First-principles data

* vacancy on the Si sublattice near the nitrided SiO2/4H-SiC interface on the polar faces, 3.2 Å into the 4H-SiC from interface 1, the Si face, (0001), of 4H-SiC against nitrided SiO2: TASK (remark: one site in one model; the defect moves or rebonds away from this site; a broken-symmetry spin state; the same calculation in HSE06 missed its lab check) 0/-2 trap level above the valence band edge of 4H-SiC 1.37 eV